According to GGA-PBE, ordered W0.5Mo0.5O3 (P4mm) has a calculated band gap of 0.19 eV.